Computed values

DFT-PBEsol run on In2SmO4Cl (P4/mmm) finished: magnetic moment per atom = 0.59 μB per atom
DFT-PBEsol run on Fe6GaGe (P-6m2), -3% biaxial strain in the (0001) plane (remark: doubtful: two programs disagree under PBEsol) finished: optical extinction coefficient at a wavelength of 589 nm = 4.001, optical extinction coefficient at a wavelength of 193 nm = 2.107